| Compound | Space group | System | Theory | Remark | Result |
|---|---|---|---|---|---|
| (2×1)-reconstructed Si(100) with one H on every dimer atom after H→F exchange of 0.8 per nm² | - | removal of one surface atom as SiF(g), 1.18 nm² surface cell | rev-vdW-DF2//r2SCAN+rVV10 | not checked against measurements; an upper bound | removal energy (at the easiest site found, with any ligands taken from the surface) 5.77 eV |
| C in place of one Rh atom 0.8 Å below the Si-terminated MnP-type RhSi(011) surface | - | axes b < a < c, C relaxes off the site | RPBE on rescaled rev-vdW-DF2 geometries | the same calculation in rev-vdW-DF2 missed its lab check on pure metals; reference state: a whole plane shifted sideways, so it may depend on the slab's size | segregation energy (from the like site 3.3 Å deep, negative if this site is favored) 0.04 eV |
| elementary step CH2CHCHCH2O* + * → CH2CHCCH2O* + H* on Ru(10-15) | - | - | r2SCAN+rVV10//rev-vdW-DF2 | not checked against measurements | reaction energy (each species adsorbed separately) -0.17 eV |
| HfO4Zr | Pc | C_O-Mg_Hf pair, polar orthorhombic phase, Hf and Zr in alternate (001) planes, charge +2, at a 3-fold site of O, C1 symmetry, local vibrational mode: the 2nd highest of 3, mainly a stretch of O-C | r2SCAN | - | share of the mode's kinetic energy (on the defect's C) 0.65; share of the mode's kinetic energy (on an O 1.32 Å from the defect's C) 0.29; share of the mode's kinetic energy (on an O 1.30 Å from the defect's C) 0.04 |